Calculated properties

Zr5Al [P4/mmm] by r²SCAN -> ρλ product along the least favorable axis 21.8 ×10⁻¹⁶ Ω m²